First-principles data

beta-NV₂ (ε_[112̄0] = -1%, uniaxial) was studied in GFN1-xTB (tight binding), where its atomic volume equals 10.3 Å³ per atom.
Within GFN1-xTB (tight binding), SiGe in Cm (-0.8% biaxial strain in the (001) plane) is found to have an atomic volume of 22.9 Å³ per atom.